Computed values

crystal, case, functional, remark, result
clean Cu(111) surface, "C atom (in C3H11AlN; bonded to 3 H and N; one of 3 alike) of reacted AlH3(NMe3) (split into C3H11AlN (on Cu) and H (on Cu)), adsorption density 1.14 nm⁻²", PBEsol ΔSCF on r²SCAN+rVV10 geometries, not checked against measurements; other products may be lower; the hole is probably overscreened in this small cell, "core-level C 1s binding-energy shift (relative to C bonded to 3 H and N in gaseous AlH3(NMe3), after adding the adsorbate-free surface's work function) -0.34 eV"
HCOOH adsorbed on Ru(0001) precovered with 1.3 (EtCp) per nm², 1.59 nm² cell, RPBE//rev-vdW-DF2, the same calculation in rev-vdW-DF2 missed its lab check on clean surfaces, adsorption energy (negative if bound) -0.01 eV
reaction Ta((CH3)3CN)(N(CH3)2)2(NH)* → Ta((CH3)3CN)(N(CH3)2)2N* + H* on N-terminated ε-TaN(10-11), -, rev-vdW-DF2, this method missed its lab check, activation barrier from the adsorbed reactant 0.85 eV
interstitial O in amorphous InGaZnO4 of low density (4.75 g/cm³), "at a site where it rests at charge 0 as a peroxide ion, with O bonded to Ga at 1.90 Å, In at 2.28 Å, and O bonded to Zn at 2.15 Å, In at 2.25 Å, In at 2.26 Å", HSE06, "a learned potential made the glass; not checked against measurements, and a related check on crystals missed; one site in one model; includes a lasting rearrangement of the glass", transition level above valence band (0/-2) 1.49 eV
reaction N(CH3)2* + HI* → HN(CH3)2* + I* on W(110), -, RPBE//rev-vdW-DF2, -, activation barrier from the separately adsorbed reactants 0.38 eV
gaseous TiCp(OH)3, name: (cyclopentadienyl)trihydroxotitanium, ωB97M-V//ωB97X-D3(BJ), -, C 2p share of the orbital emptied by vertical ionization 78 %; O 2p share of the orbital emptied by vertical ionization 11 %; Ti 3d share of the orbital emptied by vertical ionization 8 %; root-mean-square radius of the orbital emptied by vertical ionization 1.9 Å
B2 LuPd, r2SCAN-optimized geometry, r²SCAN + spin-orbit coupling + Boltzmann transport with a constant mean free path, the same calculation in r2SCAN missed its lab check, apparent carrier density from the size of the mean Hall coefficient at 295 K 9.55 ×10²² cm⁻³; Hall mobility at 295 K per nm of mean free path 0.768 cm²/(V s)
4H-SiC, "F_C–O_i pair, 4H polytype, charge +1, on the C site with 4 Si at 1.89 Å, atom: Si with 1 F at 1.74 Å and 3 C at 1.83 to 1.86 Å, 1.7 Å from the defect", r²SCAN, -, Bader charge of Si (ground state) 2.79 e; change in the Bader charge of Si (from the perfect crystal) 0.06 e
clean C54 TiSi2(001) surface, "surface Ti atom (bonded to 8 Si, and to I of the adsorbate; 0.1 Å above the adsorbate-free surface's top heavy atom; one of 2 alike) beside intact adsorbed HfI4, adsorption density 0.64 nm⁻²", RPBE ΔSCF on r²SCAN+rVV10 geometries, "its lab check passed, but had no case like this; the thin slab distorts; the surface is metastable, as it has a lower form; its calibration, in a metal, may not carry over", "core-level Ti 2p3/2 binding energy (from the Fermi level, calibrated to one measured line) 453.95 eV"
uptake of one C6H6O2 molecule by [TaO(OH)3(H2O)2](aq) to produce [Ta(C6H4O2)(OH)3(H2O)](aq) with loss of 2 H2O, "ligand, in any protonation state: catecholate", ωB97M-V/SMD//B3LYP-D4 with no outer waters, "not checked against measurements, and ωB97M-V/SMD's mean absolute error on binding constants is 8.1 log units", log10 of the equilibrium constant at 25 °C 8.5; standard Gibbs energy of reaction at 25 °C -48.6 kJ/mol
"hydroxylated bixbyite Y2O3(111), with 3.1 bridging OH per nm²", "C atom (in C2H5S; bonded to 2 H, C and S) of the adsorbed product of the step OH* + EtSH → SEt* + H2O, coverage 0.52 per nm²", PBEsol ΔSCF on r²SCAN+rVV10 geometries, not checked against measurements; the product may have lower forms, "core-level C 1s binding-energy shift (relative to C bonded to 2 H, C and S in gaseous EtSH) -1.92 eV"
bare Mo(110), "MoCl5 adsorbed on a full inhibitor layer of N,N-dimethylaniline (bound by PhNMe2 → C8H10N* + ½ H2; 2.0 per nm²), less one molecule per cell,, 1.54 nm² cell", optB88-vdW//r²SCAN+rVV10, not checked against measurements, molecular adsorption energy (negative if bound) -6.14 eV
pristine (100) surface of TiN, "tetrakis(dimethylamido)hafnium adsorbed on a full inhibitor layer of aniline (bound by aniline → C6H6N* + ½ H2; 4.5 per nm²), 1.78 nm² slab cell, gas phase at 10 Pa", transition-state theory on rev-vdW-DF2//r²SCAN+rVV10, not checked against measurements; its electronic state is in doubt; with estimated vibrations, "log10 of the equilibrium fractional coverage by the intact molecule, ignoring reactions (250 °C) -10.5"
anatase (TiO2), "Zr_i defect, lowest-energy structure on the migration pathway", r²SCAN, not checked against measurements, "relaxation volume (charge +4, Fermi level at the valence band top) 26.4 Å³; relaxation volume (charge +4, Fermi level at the conduction band bottom) 24.2 Å³"
gaseous PCl2(SH), name: dichloro(sulfanyl)phosphine, ωB97M-V without VV10//ωB97X-D3(BJ), not checked against measurements, mean static electronic polarizability 11.5 Å³
gaseous CoH2Cl, name: chlorodihydridocobalt, ωB97X-D3(BJ), "a ground state's spin is unsure; a species has a lower, rearranged form", Co-H distance (center to ligand) 1.419 Å; Co-Cl distance 2.048 Å; Cl-Co-H angle 103 degrees; H-Co-H angle 80 degrees